Calculated properties

Calculations on Rb2YScSe2S2 (P2/m) with r²SCANh yield a mixing enthalpy with respect to P2/m Rb2YScSe4 and P2/m Rb2YScS4 of 4.905 meV per atom.